Calculated properties

Crystal & Space group & Case & Theory & Result \\
\hline
Ruddlesden–Popper Li2SrNb2O7 & I4/mmm & +2% biaxial strain in the (001) plane & PBE & directionally averaged hole effective mass (harmonic mean) 1.798 m0; E(ε) − E(0) 9.034 meV/atom; avg. in-plane stress (+ = tension) 5.863 GPa \\
InGaS2 & R3m & - & r2SCAN+D3(BJ) & directionally averaged hole effective mass (harmonic mean) 0.356 m0 \\